Compound; Symmetry; System; Functional; Remark; Result
GeSi; Pmma, No. 51; +1.2% uniaxial strain along [001]; rSCAN; doubtful: it includes the strain energy of another functional's geometry; ΔE vs. the undeformed cell 2.800 meV atom⁻¹
KFeSe2O8; P321; -; r2SCAN; -; magnetization M 0.42 μB/atom
Co2SnV; Fm-3m, No. 225; -; revPBE; -; "DOS near EF (about ±0.2 eV) 0.966 states/eV per atom; mean magnitude of the group velocity on the Fermi surface 1.587 10⁵ m/s; spin polarization around the Fermi energy 83.84 %; maximum spin magnetic moment on a single atom 1.099 Bohr magnetons"
Si3Sn; P-4m2, No. 115; -; vdW-DF2; without LO-TO splitting; highest phonon wavenumber at q = 0 (without LO–TO splitting) 423 1/cm